Calculated properties

1. non-crystalline SiO2 with 4.1 surface OH groups per square nanometer, reaction O-H* + Hf(NO3)4 → O-Hf(NO3)3* + HNO3 at a full inhibitor layer of (dimethylamino)trimethylsilane (bound by SiMe3(NMe2) + H* → SiC3H9* + C2H7N; 2.8 per nm²), 1.45 nm² surface unit cell, gas-phase pressure of 10 Pa: transition-state theory on rev-vdW-DF2//r2SCAN+rVV10 (remark: not checked against measurements; one patch of a glass that a learned potential made; the slab has a lower form; with estimated vibrations) log10 k_fwd (k_fwd in s⁻¹, adsorbed reactant) at 250 °C -11.2